Calculated properties

CaMg2Rh2 in P4/mbm / DFT-r2SCAN / G: 39.7 GPa / elastic modulus (E): 103 GPa / Poisson's ratio: 0.30 / density: 5.47 g/cm3 / bulk modulus under hydrostatic loading: 84.9 GPa / A^U: 0.07
Ca(NH3)2(BH4)2 in Pbcn / r2SCAN+rVV10 / G: 10.3 GPa / elastic modulus (E): 26.4 GPa / Poisson's ratio: 0.29 / density: 1.11 g/cm3 / bulk modulus under hydrostatic loading: 20.6 GPa / A^U: 0.26
Ba2AgZn6Al in C2/m / DFT-r2SCAN / G: 18.1 GPa / elastic modulus (E): 48.2 GPa / Poisson's ratio: 0.33 / density: 5.75 g/cm3 / bulk modulus under hydrostatic loading: 47.8 GPa / A^U: 8.5
SrAg8Al4 in I4/mmm / DFT-r2SCAN / G: 31.3 GPa / elastic modulus (E): 84.1 GPa / Poisson's ratio: 0.34 / density: 7.44 g/cm3 / bulk modulus under hydrostatic loading: 88.3 GPa / A^U: 0.98
Ca2Rh5Ga4 in Fmmm / DFT-r2SCAN / G: 42.4 GPa / elastic modulus (E): 113 GPa / Poisson's ratio: 0.33 / density: 7.25 g/cm3 / bulk modulus under hydrostatic loading: 110 GPa / A^U: 0.30
Th2Ge in I4/mcm / DFT-r2SCAN / G: 43.4 GPa / elastic modulus (E): 111 GPa / Poisson's ratio: 0.28 / density: 10.6 g/cm3 / bulk modulus under hydrostatic loading: 82.6 GPa / A^U: 0.28
TiNiRhPt in Pmmm / DFT-r2SCAN / G: 127 GPa / elastic modulus (E): 323 GPa / Poisson's ratio: 0.27 / density: 12.4 g/cm3 / bulk modulus under hydrostatic loading: 238 GPa / A^U: 0.38
CoCr2SeS3 in Imm2 / DFT-r2SCAN / G: 44.2 GPa / elastic modulus (E): 114 GPa / Poisson's ratio: 0.28 / density: 4.44 g/cm3 / bulk modulus under hydrostatic loading: 87.7 GPa / A^U: 0.21